Calculated properties

Compound & Space group & Method & E_form [eV atom⁻¹] \\
\hline
Cu3Zr & P6_3/mmc & r²SCAN & -0.1 \\